compound & space group & theory & result \\
\hline
Hf3 Pb2 S8 & C2/m & r2SCAN+rVV10 & hull distance 39 meV atom⁻¹; cohesive energy 5.34 eV/atom; crystal density 6.21 g/cm3; E_form (SOC) -1.389 eV/atom \\
Sr2Mg3In4 & Cmce & r2SCAN meta-GGA & interband contribution to ε2 at 0.5 eV 82; interband contribution to ε2 at 0.75 eV 66; interband contribution to ε2 at 1 eV 43; interband contribution to ε2 at 1.25 eV 36; interband contribution to ε2 at 1.5 eV 27; interband contribution to ε2 at 2 eV 16 \\
Au4 Ca2 Pt3 & Fmmm & r2SCAN meta-GGA & Ca-3d N(EF) per eV per Ca atom 0.15; Pt-5d N(EF) per eV per Pt atom 0.33; Au-5d N(EF) per eV per Au atom 0.061 \\
AgGa & Pnma & r2SCAN meta-GGA & L* (CIELAB colour) 88; a* value 1; CIELAB b* -2; metric chroma C*ab 2 \\
As3 Ca2 Sn2 & C2/m & r2SCAN+rVV10 & interband contribution to ε2 at 0.5 eV 1.9; interband contribution to ε2 at 0.75 eV 1.3; interband contribution to ε2 at 1 eV 1.9; interband contribution to ε2 at 1.25 eV 6.0; interband contribution to ε2 at 1.5 eV 11; interband contribution to ε2 at 2 eV 9.8 \\
Ta2 W1 Zn1 & P4/mmm & r2SCAN meta-GGA & optical reflectivity R at 450 nm 52 %; optical reflectivity R at 550 nm 55 %; optical reflectivity R at 633 nm 60 %; optical reflectivity R at 650 nm 60 % \\
Co1 Cr1 Ir1 V1 & Pmmm & r2SCAN meta-GGA & ρ × λ (worst axis) 22.4 ×10⁻¹⁶ Ω m² \\
Au1 Sc1 & P21/m & r2SCAN meta-GGA & interband contribution to ε2 at 0.5 eV 49; interband contribution to ε2 at 0.75 eV 50; interband contribution to ε2 at 1 eV 43; interband contribution to ε2 at 1.25 eV 32; interband contribution to ε2 at 1.5 eV 24; interband contribution to ε2 at 2 eV 13 \\